Crystal & Case & Theory & Remark & Base-10 logarithm of the uptake rate on W(110) relative to Si3N4 at 150 °C & Base-10 logarithm of the uptake rate on W(110) relative to Si3N4 at 250 °C & Base-10 logarithm of the uptake rate on W(110) relative to Si3N4 at 350 °C \\
\hline
bare W(110) versus amorphous Si3N4 with 4.3 NH2 and 4.3 NH per nm² & initial uptake of HfCl4 after the inhibitor hexafluoroacetylacetone (enol) (100 Pa; a layer with a one-molecule gap in each cell wherever it stays), under 10 Pa of precursor & transition-state theory on optB88-vdW//r2SCAN+rVV10 (no better than guessing on published processes) & r2SCAN+rVV10 missed its lab check on sticking probabilities; first steps on ideal surfaces, not a film's selectivity; one patch of a glass that a learned potential made; the slab has a lower form; this approach missed its lab check on selectivity; uptake on Si3N4 may be too high; uptake on W(110) may be too high & 0.0 & 0.4 & 0.4 \\